Computed values

non-crystalline In–Ga–Zn oxide with [In]:[Ga]:[Zn] = 3:1:1, O atom (of a hydroxyl; neighbours Zn at 1.99 Å (which has 4 O), In at 2.13 Å (5 O), Zn at 2.41 Å (5 O); H at 1.000 Å; 1.0 Å from the defect) at interstitial H (charge +1; as a hydroxyl; nearest metals Zn at 2.4 Å, Zn at 2.4 Å, In at 2.6 Å, Zn at 2.8 Å and Zn at 2.9 Å)
functional: r²SCAN
remark: such values missed their lab check; a learned potential made the glass; the sign means little, as η is near 1
¹⁷O quadrupole coupling constant (C_Q): 3.91 MHz
electric field gradient asymmetry parameter: 0.90

non-crystalline InGaZnO4, Zn atom (bonded to 4 O; 2.69 Å from the defect) at an O vacancy (charge 0; the missing O was bonded to 2 In and 1 Zn; nearest metals Zn at 1.7 Å, In at 1.8 Å, In at 2.2 Å, Zn at 2.7 Å and Zn at 3.1 Å)
functional: r²SCAN
remark: such values missed their lab check; a learned potential made the glass
⁶⁷Zn quadrupole coupling constant (C_Q): 24.5 MHz
electric field gradient asymmetry parameter: 0.44

cubic Mo (Im-3m, no. 229), free-standing (100) nanofilm (thickness 1.1 nm), 7 atomic layers, with 10.1 F atoms/nm² adsorbed in an ordered layer on the top face
functional: RPBE on rescaled r2SCAN geometries
largest local magnetic moment on any atom: 0.00 μ_B

wurtzite CdS (P63mc, no. 186), Ge incorporated on the Cd sublattice
functional: DD-RSH-CAM
nearest-neighbor Ge-S distance (charge state +2): 2.24 Å
off-center displacement of Ge (charge state +2): 0.01 Å